According to HSE06-D3(BJ)//r2SCAN+rVV10, the etch reaction CoCl2(s) + 2 HNMe2(g) → Co(NMe2)2(g) + 2 HCl(g) of crystalline CoCl2 in R-3m (remark: only r2SCAN+rVV10 has a lab check's verdict) has a total reaction energy per atom removed of 4.72 eV.
According to r2SCAN+rVV10, the band of the Si-Cl stretch of Cl bonded to Si (one mode per cell) at the reacting site before the step Cl* + H* → HCl(g) (with both atoms from the first of two neighbouring top atoms that aren't dimerised (SiH-Cl and SiH-H); each site atom also has an outer H) on otherwise hydrogen-saturated 2×1 silicon (001) surface (2.4 nm² per periodic cell) (remark: not checked against measurements) has a per-cell infrared absorption intensity for light polarized normal to the surface of 25 km/mol.
At the r²SCAN level, the Br interstitial (Br_i) in HfN (hafnium(III) nitride) in Fm-3m (lowest-energy site, kick-out configuration: Br on N site with the N atom ejected, Br coordinated by 4 N and 6 Hf, host N off lattice sites) shows a closest Br-N contact of 2.34 Å, a closest Br-Hf contact of 2.42 Å and an off-center displacement of Br from the vacancy at the nearest ideal N site of 0.37 Å.
According to PBEsol on r2SCAN geometries, vacancy-assisted Sb migration in Ta (elemental tantalum) in Im-3m (on the Ta sublattice, in a pair with one Ta vacancy) (remark: not checked against measurements) has a barrier to long-range 3D migration of 1.08 eV, a peak energy of the highest impurity–vacancy exchange step, measured from the most strongly bound impurity–vacancy pair of 0.54 eV and a vacancy–solute binding energy, positive for attraction of 0.57 eV.
According to LAK on r2SCAN+rVV10 geometries, Ti-doped 2H-MoS2 (P63/mmc, 12.5% of Mo sites substituted, 2.3×10²¹ cm⁻³) (bulk layered structure, periodically repeated neutral impurities, r2SCAN+rVV10 lattice of the pure host, spin-orbit coupling not included) (remark: not checked against measurements) has an E_c(K) − E_CBM in the undoped host of 0.039 eV.
At the HSE06 level, a Hf monovacancy (V_Hf) in HfZrO4 (hafnium zirconate) in Pc (total spin moment of 1 μB in the -1 charge state and 0 μB in the -2 charge state) (remark: such values missed their lab check) shows an emission linewidth at 0 K for electron capture by the -1 charge state of 0.62 eV.
At the r²SCAN level, cubic diamond (Fd-3m) with 1.56% substitution of C by Bi (dopant density 2.8×10²¹ cm⁻³) (periodic charge-neutral doping, pristine r2SCAN lattice constants, SOC not included) (remark: not checked against measurements; its carriers are neither clearly free nor bound) shows a valence band edge shift due to doping (lowest split component) of -1.316 eV, a Bloch spectral weight of the lowest level of the split VBM of 19 %, a doping-induced shift of the second-lowest sublevel of the split valence band edge of 0.307 eV and a SW of the 2nd-lowest VBM sublevel of 75 %.
At the HSE06 ΔSCF on r2SCAN geometries level, a Ga atom (neighbours O at 1.88, 1.95, 2.03 and 2.11 Å; H at 1.55 Å; nearest metal Ga at 3.03 Å; 1.55 Å from the defect) at interstitial H (charge -1; as H on metal; nearest metals Ga at 1.6 Å, Ga at 2.7 Å, Ga at 3.2 Å, Ga at 3.2 Å and Zn at 3.4 Å) in amorphous Ga-Zn-O with Ga:Zn = 5:1 (remark: not checked against measurements; a learned potential made the glass; usually not the lowest form at this charge; includes a lasting rearrangement of the glass; without the cell's charged background, about 0.2 eV higher per unit of positive charge) shows a Ga 2p chemical shift in binding energy, referenced to the average of all Ga sites in the defect-free film of -0.66 eV.
At the r2SCAN+rVV10 level, the etch step (*O)2SiF2 + HF(g) + H2O(g) → (*O)SiF3 + *OH + H2O(g) (HF breaking the Si-O back bond, with H2O as the proton's relay; once the site has reacted with 1 HF) on a-SiO2 with a free-OH surface coverage of 1.4 groups/nm² (Si site, starting coordination 2 F (1.58, 1.58 Å) + 2 O (1.59, 1.60 Å), rupture of the 1.60 Å bond, lateral cell area 1.45 nm²) (remark: not checked against measurements; a better way to the gas may need less; one patch of a glass that a learned potential made; one site of one small amorphous model; the surface is metastable, as it has a lower form) shows a desorption energy of the gas-phase product of 1.21 eV.
According to rev-vdW-DF2 with HSE06 band edges, Sc on Y's site in YAG (Y3Al5O12) in Ia-3d (with the pure elements as reservoirs) (remark: not checked against measurements) has a formation energy with the Fermi level at midgap of 0.68 eV and a favored charge state for the Fermi level at the gap center of 0.00 e.
According to G0W0@ωB97X-D3(BJ)//ωB97X-D3(BJ), gaseous RhCp(vtms)(CO) (name: carbonyl(cyclopentadienyl)(vinyltrimethylsilane)rhodium) (remark: not checked against measurements) has an IE of occupied level 31, numbered from the top with degenerate levels merged of 34.1 eV.
According to r²SCAN, an O atom (bonded to 2 In and 1 Ga at 1.95 to 2.08 Å) in amorphous In-Ga oxide (In:Ga = 3:1) (defect-free, quenched sample 5) (remark: such values missed their lab check; a learned potential made the glass) has an electric quadrupole coupling constant C_Q of the O-17 nucleus of 5.54 MHz and a η_Q of 0.65.
At the r²SCAN level, an O atom (bonded to 3 In and 1 Ga at 1.99 to 2.38 Å) in amorphous In-Ga-O with In:Ga = 1:1 (pristine structure from quench run 8) (remark: such values missed their lab check; a learned potential made the glass) shows an electric quadrupole coupling constant C_Q of the O-17 nucleus of 1.46 MHz and a η_Q of 0.60.
According to r²SCAN, the Zn-Si pair (Zn_Ga–Si_In) in CuAu-type InGaAs2 (ordered alloy, lowest-energy configuration for each charge state) (remark: not checked against measurements) has an Ω_rel at q = 0 of -16.1 Å³, a strain derivative of the formation energy in charge state 0 under tensile biaxial strain in the (001) plane of 44 meV/% and a dE_f/dε for uniaxial stress along tetragonal [100], tension positive, charge state 0 of 22 meV/%.
At the DD-r2SCAN level, a vacancy of Ga in zinc-blende GaSb in F-43m (net spin 1 μB at charge -2 and 0 μB at charge -3) (remark: depends on the cell's size; such values missed their lab check) shows an emission linewidth at 0 K for electron capture by the -2 charge state of 0.07 eV and an emission bandwidth at 0 K for hole capture by a center of charge -3 of 0.05 eV.
According to PBEsol ΔSCF on r2SCAN+rVV10 geometries, a C atom (in C12H33HfN4, which has no bond to the surface; bonded to 2 H, N and C; C-N 1.46 Å, C-C 1.51 Å) of reacted Hf(NEtMe)4 (turned into C12H33HfN4 (with H from the slab, with no bond to the surface)) on Ru(0001) slab with H adatoms in threefold fcc sites at full monolayer coverage (at a coverage of 0.63/nm²) (remark: not checked against measurements; other products may be lower; the hole is probably overscreened in this small cell) has a core-level C 1s binding-energy shift (relative to C bonded to 2 H, N and C in gaseous Hf(NEtMe)4, after adding the adsorbate-free surface's work function) of 0.14 eV.
At the RPBE level, Mg diffusion along the coincidence interface of Cu(111) with N-terminated wurtzite AlN(000-1) (13:9 lattice match, 13.9° rotation, strains of -2.2% and -2.2% in AlN) (remark: the same calculation in r2SCAN missed its lab check; an idealized interface; the cell's two interfaces act on each other across the thin layer) shows a substitutional Mg energy relative to the most stable Mg site there of 0.00 eV, an E(Mg_Cu + V_Cu pair) − E(most stable Mg state there) of 0.26 eV and an energy of the Mg interstitial/interstitialcy relative to the lowest-energy Mg configuration there of 0.20 eV.
According to PBEsol on HSE06 geometries, the H-B pair (H_i–B_In) in zincblende indium monophosphide (charge 0, spin 1/2, about C3v symmetry, nucleus: In with 4 P at 2.56 to 2.57 Å, 10.76 Å from the atom with the most spin, mean of 3 alike) (remark: this charge is never the stable one; the isotropic part lacks core polarization) has an A_iso(¹¹⁵In) of 11.5 MHz and a ¹¹⁵In dipolar hyperfine coupling T (A∥ = A_iso + 2T) of 0.42 MHz.
According to PBEsol ΔSCF on r2SCAN+rVV10 geometries, a Si atom (in Cl3Si; bonded to 3 Cl, and to 2 O of the surface) of reacted SiCl4 (split into Cl3Si (on Hf and O) and Cl (with no bond to the surface)) on hydroxylated m-HfO2(-111) termination (per nm²: 2.3 terminal OH, 2.3 μ-OH, 2.3 H2O) (at a coverage of 0.76/nm²) (remark: its lab check passed, but had no case like this; other products may be lower) has a Si 2p3/2 binding energy (referenced to the vacuum level of the adsorbate-free surface, calibrated to one measured line) of 107.21 eV.
According to TASK, interstitial H near the Al2O3/In0.5Ga0.5As(110) interface (0.1 Å into the amorphous Al2O3 from interface 2, the lower (110) face of In0.5Ga0.5As against Al2O3, bonded to 1 As at charge +1, bonded to 1 As at charge -1) (remark: one site in one model; one charge is only metastable; the same calculation in HSE06 missed its lab check) has a (+1/0) charge transition level above the VBM of In0.5Ga0.5As of 1.44 eV.
At the transition-state theory on PBE0-D3(BJ) on r2SCAN+rVV10 geometries level, one H2O molecule in LaAlO3 (amorphous) (remark: not checked against measurements; a learned potential made the glass; may hold only below about 10^-5 Pa; for the intact gas, which may also react with the glass; may be too low, as a cell with no path isn't counted; uncertain by an order of magnitude or more; a real film may be far more permeable; in some cells the gas reacts beyond the saddle, or one of the path's saddles is unconfirmed, so the barrier may be too low, or a lower path may be missing) shows a log10 of the molar gas permeability in mol·m⁻¹·s⁻¹·Pa⁻¹ at 25 °C for dilute gas, median from one cell of -43.7.
According to TASK on r2SCAN geometries, ZnSe (F-43m) at a substitutional In doping level of 3.4×10²⁰ cm⁻³ (Zn-site dopant fraction x = 1.56%) (periodic charge-neutral doping, pristine r2SCAN lattice constants, SOC not included) (remark: not checked against measurements; its carriers are neither clearly free nor bound) has a total moment μ_tot per dopant of 0.93 μB, a local magnetic moment of In of 0.18 μB and a spin moment on the atoms adjacent to In of 0.27 μB.
According to rev-vdW-DF2, the reaction CH3C(CH3)NCCH2* → CH3CCH3* + CH2CN* on Al/Cu-terminated η2-CuAl(001) (axes b < c < a) (remark: not checked against measurements) has a reaction energy at infinite separation of the adsorbed species of -0.25 eV.
At the r2SCAN+rVV10 level, a freestanding ZrO2 membrane with (101) faces and 8 cation layers, derived from the polar oIII polymorph (Pca2_1) (c-axis polarization, 5 H2O added to each side of the slab, in-plane cell area 37 Å²) (remark: not checked against measurements; includes the effect of the field from its faces' net charge; it may have no barrier to the lower form; only metastable) shows a surface excess energy per unit area relative to the parent crystal and gaseous H2O at 0 K, averaged over both sides of -0.669 J m⁻², an E_form from bulk monoclinic P21/c and free molecular H2O at 0 K of -158.7 meV per cation and an E − E_min (E_min: lowest energy found for this film) of 12 meV per cation.
At the harmonic transition-state theory on rev-vdW-DF2 level, the splitting of H2* into 2 H* on Si-terminated Mo3Si(110) with Si precoverage of 8.9 per nm² (slab cell with a surface area of 1.35 nm²) (remark: this method missed its lab check on clean surfaces' barriers; DFT didn't follow the whole path) shows a log10 k_f(200 °C) in s⁻¹ of 7.0, a log10 k_f(300 °C) in s⁻¹ of 7.8, a log10 k_f(400 °C) in s⁻¹ of 8.3, a base-10 logarithm of the per-site reverse rate constant in s⁻¹ at 300 °C and unit coverages of 4.6 and a log10 of the reactive sticking probability at 300 °C of -3.9.
According to HSE06, copper on the gallium site near the interface of a-HfO2 on a-InGaZnO4 (d_int = 3.1 Å (in a-InGaZnO4, from interface #1)) (remark: one site in one model; shallow levels aren't counted) has an equilibrium charge state for E_F = E_VBM of a-InGaZnO4 of 0.00 e and a q at E_F = E_CBM of amorphous InGaZnO4 of -1 e.
At the HSE06 on r2SCAN geometries level, an O atom (bonded to 1 In, 1 Ga and 1 Zn; 3.04 Å from the defect) at an O vacancy holding two H (charge 0; as two H on metals; the missing O was bonded to 2 In and 2 Zn; nearest metals In at 2.0 Å, Zn at 2.0 Å, Zn at 2.2 Å, In at 2.7 Å and Ga at 3.3 Å) in amorphous InGaZnO4 (cooled at 3 K/ps) (remark: such values missed their lab check; a learned potential made the glass) shows an electric quadrupole coupling constant C_Q of the O-17 nucleus of 4.95 MHz.
At the harmonic transition-state theory on r2SCAN+rVV10//rev-vdW-DF2 level, the dissociation of adsorbed CH3CH2I into adsorbed CH2CH2I and H on N(CH3)2-precovered Mo(110) (4.5 N(CH3)2 per nm²) (slab cell with a surface area of 1.12 nm²) (remark: the same calculation in rev-vdW-DF2 missed its lab check on clean surfaces' barriers; the program warned about an electronic state; the layer rearranges into a higher form than its reference, and a lower one may exist; a lower path, on which other bonds change too, may exist; may be too fast, as any rise to the separated fragments isn't counted; a reactant or product has no intact minimum) shows a log10 k_f(200 °C) in s⁻¹ of 2.3, a log10 k_f(300 °C) in s⁻¹ of 4.0 and a log10 k_f(400 °C) in s⁻¹ of 5.3.
According to r²SCAN, Ir migration by the vacancy mechanism in Ti2AlC in P63/mmc (on Al's site, paired with a vacancy of Al) (remark: this method missed its lab check) has a Q at fixed vacancy concentration of 0.62 eV.
At the RPBE//rev-vdW-DF2 level, SiH3Cl* → SiH2Cl* + H* on Si-terminated TaSi2(10-12) with 11.8 Si/nm² preadsorbed (slab cell with a surface area of 1.53 nm²) (remark: not checked against measurements) shows a reaction energy at infinite separation of the adsorbed species of -1.20 eV.
At the optB88-vdW//rev-vdW-DF2 level, adsorbed Rh(CH2CHCH2)3 on Rh(111) (remark: the same calculation in rev-vdW-DF2 missed its lab check) shows a surface binding energy of the adsorbate, E_b (negative if bound) of -1.79 eV.
According to PBEsol on HSE06 geometries, interstitial O (charge 0; 2.0 Å into the Si from the interface; nearest its centre are O at 0.0 Å, Si at 1.6 Å and Si at 1.6 Å) in a stack of SiO2/Si(110) (remark: atoms' shifts narrowly missed their lab check; one small model of the interface) has a defect-induced initial-state Si 2p core-level shift for one atom 3.2 Å from the defect center of -0.12 eV, a defect-induced initial-state Si 2p core-level shift for one atom 3.3 Å from the defect center of -0.15 eV, a defect-induced Si 2p BE shift without final-state effects (mean of 2 atoms 3.7 Å from the defect center, lower signed value of the 2 site types there) of 0.01 eV, a change in Si 2p binding energy on introducing the defect (initial-state model, single atom, higher in value of 2 kinds of site 3.7 Å from the defect centre) of 0.08 eV, a defect-induced initial-state Si 2p core-level shift for one atom 3.8 Å from the defect center of 0.03 eV and a defect-induced initial-state Si 2p core-level shift for one atom 3.9 Å from the defect center of 0.05 eV.